| Crystal | Symmetry | Theory | E<sub>form</sub> [eV atom⁻¹] |
|---|---|---|---|
| tetragonal Ti<sub>2</sub>PdNi<sub>3</sub>Al<sub>2</sub> | P-4m2 | HSE06 hybrid DFT | -0.68 |